First-principles data

a Gd3Si5/Si (100) Schottky contact, with Mo segregated at the interface was studied in r2SCAN meta-GGA, where its interfacial energy per unit area (γ_int) equals 1.12 J/m2.
a MgIr2/Si (100) Schottky contact was studied in r2SCAN meta-GGA, where its interfacial energy per unit area (γ_int) equals -0.30 J/m2.